Calculated properties

Ru(0001) (clean surface), inhibitor layer of diethyl disulfide (bound by Et2S2 → 2 C2H5S*), slab cell with a surface area of 1.57 nm²
functional: RPBE//r2SCAN+rVV10
remark: r2SCAN+rVV10 missed its lab check on layers' densities and losses
full-layer coverage, until sites run out or further molecules gain over 2.2 eV less than the first: 1.9 molecules per nm²

amorphous SiO2 with 4.1 OH per nm², inhibitor layer of acetic acid (bound by AcOH + OH* → C2H3O2* + H2O), 1.45 nm² cell
functional: HSE06-D3(BJ)//r2SCAN+rVV10
remark: r2SCAN+rVV10 missed its lab check on layers' densities and losses; one patch of a glass that a learned potential made; the slab has a lower form
full-layer coverage, until sites run out or further molecules gain over 0.5 eV less than the first: 3.4 molecules per nm²

amorphous Al2O3 with 7.2 OH per nm², inhibitor layer of butylphosphonic acid (bound by BuPO3H2 + OH* → PC4H10O3* + H2O), 1.11 nm² cell
functional: r2SCAN+rVV10
remark: this method missed its lab check on layers' densities and losses; one patch of a glass that a learned potential made; the slab has a lower form
full-layer coverage, until sites run out or further molecules gain over 1.2 eV less than the first: 5.4 molecules per nm²

OH/H-terminated Si(100)-(2×1) (one of each per dimer, all OH on the same side of the dimer row), inhibitor layer of aniline (bound by aniline → C6H6N* + H*, opening a bond of the surface), slab cell with a surface area of 1.18 nm²
functional: rev-vdW-DF2//r2SCAN+rVV10
remark: r2SCAN+rVV10 missed its lab check on layers' densities and losses; this layer may not form
full-layer coverage, until sites run out or further molecules gain over 0.5 eV less than the first: 2.5 molecules per nm²

Mo(110) (clean surface), inhibitor layer of (dimethylamino)trimethylsilane (bound by SiMe3(NMe2) → SiC5H14N* + ½ H2), slab cell with a surface area of 1.54 nm²
functional: RPBE//r2SCAN+rVV10
remark: r2SCAN+rVV10 missed its lab check on layers' densities and losses
full-layer coverage, until sites run out or further molecules gain over 1.1 eV less than the first: 2.0 molecules per nm²

amorphous WO3 with an OH density of 4.1 nm⁻², as a model of native W oxide, inhibitor layer of butanethiol (bound by BuSH + OH* → C4H9S* + H2O), slab cell with a surface area of 1.46 nm²
functional: r2SCAN+rVV10
remark: this method missed its lab check on layers' densities and losses; one patch of a glass that a learned potential made; the full layer is unfavourable at 200 °C and 100 Pa; this layer may not form
full-layer coverage, until sites run out or further molecules gain over 0.5 eV less than the first: 4.1 molecules per nm²

bare Cu(111), inhibitor layer of acetic acid (bound by AcOH → C2H3O2* + ½ H2), 1.48 nm² cell
functional: optB88-vdW//r2SCAN+rVV10
remark: r2SCAN+rVV10 missed its lab check on layers' densities and losses
full-layer coverage, until sites run out or further molecules gain over 0.5 eV less than the first: 6.7 molecules per nm²

a-HfO2 with a surface OH coverage of 6.7 per nm², inhibitor layer of phenylphosphonic acid (bound by PhPO3H2 + OH* → PC6H5O3* + H* + H2O), slab cell with a surface area of 1.19 nm²
functional: ωB97M-V//r2SCAN+rVV10
remark: r2SCAN+rVV10 missed its lab check on layers' densities and losses; one patch of a glass that a learned potential made; the first product reacted further
full-layer coverage, until sites run out or further molecules gain over 1.0 eV less than the first: 3.3 molecules per nm²